At the DFT-PBEsol level, ordered ZnS0.25Te0.75 in No. 8 shows a hole effective mass m_h* harmonically averaged over directions of 0.199 m₀, a Hill-averaged shear modulus G_H of 25.94 GPa, a Hill Young's modulus E_H of 67.25 GPa, a Poisson's ratio from the Hill-averaged bulk and shear moduli of 0.296 and a longitudinal acoustic velocity (polycrystalline average) of 4.038 km/s.

At the hybrid DFT (HSE06) level, RbKCa2As2 in No. 99 (remark: doubtful) shows a hole effective mass m_h* harmonically averaged over directions of 1.236 m₀.

At the BEEF-vdW level, YLuInF7 in Amm2 shows a hole effective mass m_h* harmonically averaged over directions of 4.201 m₀.

According to MS-B86bl, SrCd5Se6 in No. 12 (remark: doubtful) has a hole effective mass m_h* harmonically averaged over directions of 0.477 m₀.

At the PBEsol+D3(BJ) level, CsKAg2Te2 in No. 164 shows a hole effective mass m_h* harmonically averaged over directions of 0.139 m₀.

At the HSE06+D3(BJ) level, BiIn3Se6 in No. 6 (remark: doubtful) shows a hole effective mass m_h* harmonically averaged over directions of 0.433 m₀.

At the hybrid DFT (HSE06) level, CuHg2ScTe4 in No. 8 (remark: doubtful) shows a hole effective mass m_h* harmonically averaged over directions of 0.310 m₀.

According to DFT (r2SCAN), Cs2RbSbF6 in No. 146 (remark: doubtful: two programs disagree under PBEsol) has a hole effective mass m_h* harmonically averaged over directions of 5.957 m₀.

According to DFT (r2SCAN), Li4Te3S in P1 has a hole effective mass m_h* harmonically averaged over directions of 0.753 m₀, a max. Γ phonon freq. (computed cell) of 361.7 cm⁻¹ and an enthalpy of mixing ΔH_mix from the P-1 end members LiS and LiTe of 26.31 meV/atom.

According to DFT-PBEsol, AgAuCuSbS4 in No. 16 (remark: doubtful: the gap is so narrow that the bands may be inverted) has a hole effective mass m_h* harmonically averaged over directions of 0.437 m₀.

According to BEEF-vdW, CsAuZnTeSe in C2/m has a hole effective mass m_h* harmonically averaged over directions of 0.766 m₀ and an enthalpy of mixing ΔH_mix from the Cmme end members CsAuZnSe2 and CsAuZnTe2 of 5.470 meV/atom.

According to r²SCAN+D3(BJ), In2SnGeTe6 in No. 157 (remark: doubtful) has a hole effective mass m_h* harmonically averaged over directions of 0.628 m₀.